With B3LYP-D4/C-PCM, we obtain for the third transition state in the aqueous oxidation of the Ge-Ge bond of GeH(OH)2-GeH3 (a cluster model of germanium) by H2O2 with HF (3 further explicit waters, etchant at 1 mol/L, its parts already together, multistep oxidation; at this point: Ge-O forms, Ge-Ge breaks, O-O breaks and 2 H transfers) a Ge–Ge(leaving group) distance of 2.573 Å and an imaginary frequency magnitude of 460 1/cm.
Calculations on the RhCl(CO)<sub>2</sub>* fragmentation step giving RhCl(CO)* + CO* on an Rh(100) slab with harmonic transition-state theory on RPBE//rev-vdW-DF2 (remark: it probably has a faster way to split) yield a base-10 logarithm of the forward reaction rate constant in s⁻¹ at 200 °C of 12.4, a base-10 logarithm of the forward reaction rate constant in s⁻¹ at 300 °C of 12.4, a base-10 logarithm of the forward reaction rate constant in s⁻¹ at 400 °C of 12.5, a log10 k<sub>b</sub> (s⁻¹ per site, unit coverages) at 300 °C of 8.8 and a log10 of the probability of reaction per surface impingement from the gas at 300 °C of 0.0.
Calculations on a Ga atom (bonded to 4 O; 3.73 Å from the defect) at an O vacancy (charge +2; the missing O was bonded to 2 Ga and 1 Zn; nearest metals Zn at 2.1 Å, Ga at 2.1 Å, Ga at 2.5 Å, Ga at 3.1 Å and Ga at 3.7 Å) in a-Ga-Zn-O (cation ratio Ga:Zn = 1:1) with DFT-r2SCAN (remark: such values missed their lab check; a learned potential made the glass; includes a lasting rearrangement of the glass) yield a C_Q(⁷¹Ga) of -14.0 MHz and an asymmetry η<sub>Q</sub> of the quadrupole coupling tensor of 0.80.
Calculations on an In atom (bonded to 6 O; 2.73 Å from the defect) at interstitial H (charge +1; as a hydroxyl; nearest metals Ga at 2.2 Å, In at 2.6 Å, In at 2.6 Å, In at 2.7 Å and In at 2.7 Å) in a-In-Ga-O (cation ratio In:Ga = 3:1) with DFT-r2SCAN (remark: such values missed their lab check, which had only other elements; a learned potential made the glass) yield a C_Q(¹¹⁵In) of -148 MHz and an asymmetry η<sub>Q</sub> of the quadrupole coupling tensor of 0.21.
Calculations on the reaction Ge-Se + H2O → Ge-OH + H-Se of one molecule with one Ge-Se bond in a-GeSe (attack at the Ge of one GeSe4 unit, 2.4 Å bond picked for low final-state energy, leaving Se shared by 2 Ge with a bridging angle of 94°) with rev-vdW-DF2 on r2SCAN+rVV10 geometries (remark: not checked against measurements; a learned potential made the glass) yield a ΔE(free molecule + empty glass → pre-reaction complex) of -0.17 eV.
With PBEsol ΔSCF on HSE06 geometries, we obtain for a Si atom (bonded to 1 O at 1.61 Å, 2 N at 1.67 to 1.81 Å and 1 Br at 2.19 Å; bonded to the added Br; 0.7 Å into the amorphous Si3N4 from the interface) at a Si dangling bond (backed by two N and one O) with added Br (charge 0; 0.2 Å into the amorphous SiO2 from the interface) in a stack of SiO2 on Si3N4 (remark: atoms' shifts narrowly missed their lab check; one small model of the interface; the frozen core made Si's shifts 12% too large in test molecules) a Si 2p chemical shift relative to the same atom in the absence of the defect of 0.55 eV, an initial-state contribution to the Si 2p core-level shift relative to the same atom without the defect of 0.77 eV and a final-state component of the Si 2p CLS vs. the same atom in the defect-free cell of -0.22 eV.
Calculations on Si3Ge (P-4m2) with Zn on 2.08% of the Si sites (7.5×10²⁰ cm⁻³) (ordered alloy, periodic array of neutral dopants, site beside 2 Si and 2 Ge, at the undoped r2SCAN lattice, site symmetry mm2, no spin-orbit coupling) with DFT-r2SCAN (remark: not checked against measurements; another form is close in energy, and other methods may prefer it; one dopant per cell can't show mixed charge states) yield a free-hole-to-acceptor ratio p/N<sub>A</sub> of 2.
Calculations on interstitial H near the interface of amorphous Al2O3 on bixbyite In2O3(001) (1.2 Å into the amorphous Al2O3 from interface 1, bonded to 1 O at charge +1, bonded to 2 In at charge -1, Fermi level at the VBM of bixbyite In2O3, against H2 molecules) with HISS (remark: one site in one model; its depth differs with its charge; not checked against measurements) yield an E<sub>form</sub>(q = -1) of 4.78 eV.